When positive charge carriers (holes) in trigonal Sc2GaF9 in P-3m1 is calculated with HSE06+SOC, the S (600 K, doping 1e+18 cm⁻³) is 863 uV/K, the S (600 K, doping 1e+19 cm⁻³) is 665 uV/K, the S (600 K, doping 1e+20 cm⁻³) is 467 uV/K and the S (600 K, doping 1e+21 cm⁻³) is 268 uV/K.

When orthorhombic YMgInS4 in Imma (at 600 K) is calculated with r2SCAN, the lattice thermal conductivity κL in the a direction is 3.2 W/m·K, the lattice thermal conductivity κl in the b direction is 3.2 W/m·K and the lattice thermal conductivity along the c axis is 2.9 W/m·K.

We ran r2SCAN+U on orthorhombic Ba2U2O7 in Imma and found that its per-axis rms displacement of Ba atoms from equilibrium at 0 K is 0.040 Å, its per-axis rms displacement of U atoms from equilibrium at 0 K is 0.026 Å and its per-axis rms displacement of O atoms from equilibrium at 0 K is 0.063 Å.

When monoclinic MgSn2Se4 in C2/m (at 300 K) is calculated with r2SCAN+rVV10, the lattice contribution to the thermal conductivity is 0.99 W/m·K, the isotopically pure lattice thermal conductivity is 1.0 W/m·K, the phonon thermal conductivity for a grain size of 100 nm is 0.79 W/m·K, the phonon thermal diffusivity Dph is 0.62 mm²/s, the volumetric heat capacity at constant volume is 1.60 MJ/(m³ K) and the heat-capacity-weighted anharmonic phonon linewidth as a percentage of frequency is 5.1.

We ran r2SCAN+U on CdZnCo2F8 in Cmmm and found that its per-axis rms displacement of Cd atoms from equilibrium at 298 K is 0.099 Å, its per-axis rms displacement of Zn atoms from equilibrium at 298 K is 0.091 Å, its per-axis rms displacement of Co atoms from equilibrium at 298 K is 0.088 Å and its per-axis rms displacement of F atoms from equilibrium at 298 K is 0.123 Å.

We ran r2SCAN on orthorhombic YPS in Pnma and found that its ΔEf is -1.8 eV atom⁻¹.

When positive charge carriers (holes) in monoclinic Mg(HSeO3)2 in P2_1/c is calculated with HSE06+SOC (remark: The holes are so heavy that they may hop rather than move in bands, which the calculation assumes), the S (300 K, doping 1e+18 cm⁻³) is 770 uV/K, the S (300 K, doping 1e+19 cm⁻³) is 572 uV/K, the S (300 K, doping 1e+20 cm⁻³) is 374 uV/K and the S (300 K, doping 1e+21 cm⁻³) is 176 uV/K.

When monoclinic Sr2Bi2O2Te3 in C2/m is calculated with r2SCAN+rVV10, the maximum phonon frequency is 532 1/cm, the highest Γ-point LO phonon wavenumber is 532 1/cm, the mean phonon frequency is 153 1/cm, the θD (from mean phonon frequency) is 294 K, the largest phonon band gap is 117 1/cm and the zero-point vibrational energy is 28.5 meV atom⁻¹.

We ran r2SCAN+rVV10 on trigonal Ca3Te2S in P-3m1 (at 600 K) and found that its frequency below which phonons contribute 50% of κL in 100 nm grains is 63 1/cm and its frequency below which phonons contribute 90% of κL in 100 nm grains is 153 1/cm.

When Ba3Zr2S7 in I4/mmm is calculated with r2SCAN+SOC (remark: The undoped crystal's own electrons and holes change the coefficient by 10 μV/K or more up to 10¹⁸ per cm³ at 600 K and up to 10¹⁹ at 900 K, and the second set's often at heavier doping and lower temperature too. Those values, of which some even have their sign reversed, hang on the gap, and on giving electrons and holes the same relaxation time. r2SCAN usually makes a gap too narrow. HSE06 gives these bands a gap of 1.24 eV), the 600 K intrinsic carrier concentration is 5e+16 per cm³ and the 900 K intrinsic carrier concentration is 1.3e+18 per cm³.

When half-Heusler NbRuSb is calculated with r2SCAN, the dω_max/dP is 2.5 cm-1/GPa, the Gruneisen parameter of the highest phonon mode is 2.00, the lowest mode Grüneisen parameter γi, excluding modes below 50 cm-1 is 2.0 and the volumetric elastic modulus is 182 GPa.

When monoclinic La4N2Se2S in C2/m is calculated with r2SCAN, the dω_max/dP is 3.0 cm-1/GPa, the Gruneisen parameter of the highest phonon mode is 0.30, the lowest mode Grüneisen parameter γi, excluding modes below 50 cm-1 is 0.06 and the volumetric elastic modulus is 57 GPa.

We ran r2SCAN on black dioptase (CuSiO3) (at 600 K) and found that its lattice thermal conductivity κL in the a direction is 3.5 W/m·K, its lattice thermal conductivity κl in the b direction is 3.5 W/m·K and its lattice thermal conductivity along the c axis is 3.7 W/m·K.

When tetragonal SrHCl in P4/nmm (at 300 K) is calculated with r2SCAN, the third- to second-order force ratio F3/F2 in percent at classical thermal displacements is 19, the percentage contribution of four-phonon processes to the scattering of heat-carrying phonons is 17 and the percentage of κ_lat carried by phonon coherences is 3.

When monoclinic In2AlAsSe3 in Cm is calculated with r2SCAN+SOC (remark: The undoped crystal's own electrons and holes change the coefficient by 10 μV/K or more up to 10¹⁸ per cm³ at 900 K, and the second set's often at heavier doping and lower temperature too. Those values hang on the gap, and on giving electrons and holes the same relaxation time. r2SCAN usually makes a gap too narrow. HSE06 gives these bands a gap of 1.36 eV), the undoped Seebeck coefficient along the best-conducting direction at 600 K is -268 uV/K, the undoped Seebeck coefficient along the best-conducting direction at 900 K is -172 uV/K, the thermopower S at 600 K (undoped, direction of second-highest electrical conductivity) is -726 uV/K, the thermopower S at 900 K (undoped, direction of second-highest electrical conductivity) is -515 uV/K, the Seebeck coeff. (intrinsic, 3rd most conductive direction, 600 K) is -768 uV/K and the Seebeck coeff. (intrinsic, 3rd most conductive direction, 900 K) is -524 uV/K.

We ran HSE06+SOC on positive charge carriers (holes) in trigonal CaAl12Si4O27 in P-3 (remark: The holes are so heavy that they may hop rather than move in bands, which the calculation assumes) and found that its S (300 K, doping 1e+18 cm⁻³) is 790 uV/K, its S (300 K, doping 1e+19 cm⁻³) is 591 uV/K, its S (300 K, doping 1e+20 cm⁻³) is 393 uV/K and its S (300 K, doping 1e+21 cm⁻³) is 195 uV/K.

When TeSe in P1 is calculated with r2SCAN+rVV10, the maximum phonon frequency is 209 1/cm, the mean phonon frequency is 108 1/cm, the θD (from mean phonon frequency) is 207 K, the largest phonon band gap is 13 1/cm, the zero-point vibrational energy is 20.1 meV atom⁻¹ and the cV(298 K) is 0.235 J g⁻¹ K⁻¹.

When marcasite-type CoAs2 is calculated with r2SCAN+SOC (remark: The undoped crystal's own electrons and holes change the coefficient by 10 μV/K or more up to 10²¹ per cm³ at 300 K, up to 10²¹ at 600 K and up to 10²¹ at 900 K, and the second set's often at heavier doping and lower temperature too. Those values, of which some even have their sign reversed, hang on the overlap, and on giving electrons and holes the same relaxation time. r2SCAN can close a real gap. HSE06 gives these bands no gap), the intrinsic σ/τ along c at 300 K is 400 ×10¹⁸ per Ω m s, the intrinsic σ/τ along c at 600 K is 400 ×10¹⁸ per Ω m s and the intrinsic σ/τ along c at 900 K is 410 ×10¹⁸ per Ω m s.

We ran r2SCAN on the 4f core orbital of iridium in Bi2Ir2O7 pyrochlore (reference: iridium, in space group 225) and found that its binding energy with respect to EF is 61.24 eV, its chemical shift of the core level is 0.44 eV, its initial-state core-level shift is 0.18 eV and its screening contribution to ΔEB is 0.26 eV.

When monoclinic BiSb3Te6 in P2_1/m is calculated with r2SCAN and r2SCAN+rVV10, the electronic dielectric constant is 22.7, the ionic dielectric constant ε_ion is 43.2, the refractive index (RI) is 4.76, the refractive index anisotropy (Δn) is 1.124, the electronic zero-frequency reflectivity R(0) is 0.426 and the αe is 72.8 Å³ per formula unit.

We ran r2SCAN+SOC on positive charge carriers (holes) in cubic TiFeRhAl in F-43m (remark: The undoped crystal's own electrons and holes change the coefficient by 10 μV/K or more up to 10¹⁹ per cm³ at 600 K and up to 10²⁰ at 900 K, and the second set's often at heavier doping and lower temperature too. Those values hang on the gap, and on giving electrons and holes the same relaxation time. HSE06 gives these bands a gap of 1.28 eV) and found that its (PF/τ)_max (300 K) is 9.9 ×10¹⁰ W/(m K² s), its (PF/τ)_max (600 K) is 24 ×10¹⁰ W/(m K² s) and its (PF/τ)_max (900 K) is 40 ×10¹⁰ W/(m K² s).

We ran r2SCAN+rVV10 on tetragonal NdTeCl in P4/nmm and found that its Nd-projected ⟨ωph⟩ is 103 1/cm, its Te-projected ⟨ωph⟩ is 103 1/cm and its Cl-projected ⟨ωph⟩ is 193 1/cm.

We ran r2SCAN on tetragonal PrBi2O4Cl in P4/mmm and found that its Pr-projected ⟨ωph⟩ is 145 1/cm, its Bi-projected ⟨ωph⟩ is 110 1/cm, its O-projected ⟨ωph⟩ is 380 1/cm and its Cl-projected ⟨ωph⟩ is 107 1/cm.

We ran r2SCAN+SOC on holes in Li5TaO5 in C2/m and found that its (PF/τ)_max (300 K) is 33 ×10¹⁰ W/(m K² s), its (PF/τ)_max (600 K) is 54 ×10¹⁰ W/(m K² s) and its (PF/τ)_max (900 K) is 62 ×10¹⁰ W/(m K² s).

We ran r2SCAN on tetragonal CaIr2Si2 in I4/mmm and found that its ħω_ph at 50% of cumulative ρ(77 K) is 16 meV.

When positive charge carriers (holes) in orthorhombic Ba2SrO3 in Immm is calculated with r2SCAN+SOC, the S (900 K, doping 1e+18 cm⁻³) is 798 uV/K, the S (900 K, doping 1e+19 cm⁻³) is 600 uV/K, the S (900 K, doping 1e+20 cm⁻³) is 402 uV/K and the S (900 K, doping 1e+21 cm⁻³) is 205 uV/K.

When delafossite CuRhO2 in R-3m is calculated with r2SCAN, the closest Cu–O contact distance is 1.83 Å and the closest Rh–O contact distance is 2.05 Å.

When rhombohedral Ni2MnGeO6 in R3 (at 300 K) is calculated with r2SCAN+U, the frequency below which phonons contribute 50% of κL in 100 nm grains is 125 1/cm and the frequency below which phonons contribute 90% of κL in 100 nm grains is 258 1/cm.

We ran r2SCAN on orthorhombic TiSn3O8 in Immm (at 600 K) and found that its median heat-carrier MFP is 21 nm, its median group velocity of heat-carrying phonons is 3.7 km s⁻¹ and its median phonon lifetime (heat-carrying modes) is 5.2 ps.

When monoclinic Ba2RuO2Se2 in C2/m is calculated with r2SCAN, the rms displacement of Ba along the a axis at 298 K is 0.094 Å, the rms displacement of Ba along the b axis at 298 K is 0.088 Å, the 298 K rms displacement ⟨u_c²⟩^(1/2) of barium atoms is 0.097 Å, the rms displacement of Ru along the a axis at 298 K is 0.069 Å, the rms displacement of Ru along the b axis at 298 K is 0.077 Å and the 298 K rms displacement ⟨u_c²⟩^(1/2) of ruthenium atoms is 0.081 Å.

When CrGeVO6 in P42nm is calculated with r2SCAN+U, the mean Cr on-site force constant is 351 N/m, the mean Ge on-site force constant is 375 N/m, the mean V on-site force constant is 373 N/m and the mean O on-site force constant is 250 N/m.

We ran r2SCAN+U on triclinic La4FeGa3O12 in P-1 (at 600 K) and found that its median heat-carrier MFP is 16 nm, its median group velocity of heat-carrying phonons is 3.0 km s⁻¹ and its median phonon lifetime (heat-carrying modes) is 5.2 ps.